| Crystal | Case | Theory | Remark | Effective coordination number (ECN) in cation layer 1 from the surface, top and bottom averaged | Effective coordination number (ECN) in cation layer 2 from the surface, top and bottom averaged | Effective coordination number (ECN) in cation layer 3 from the surface, top and bottom averaged |
|---|---|---|---|---|---|---|
| freestanding ZrO$_2$ membrane with (111) faces and 5 cation layers, derived from the monoclinic P21/c polymorph | after adsorption of 4 HF per 49 Å² on each of the two surfaces | r²SCAN+rVV10 | not checked against measurements | 6.6 | 6.7 | 6.7 |